DFT results

Q: What does PBE+D3(BJ) give for MoW2S6 [Cm]?
A: The direction-averaged hole mass mh (harmonic mean) is 0.749 m0.

Q: What does GLLB-SC give for a sheet of HfZrS2Se2 [P2/m] (2 layers)?
A: The direction-averaged hole mass mh (harmonic mean) is 0.229 m0.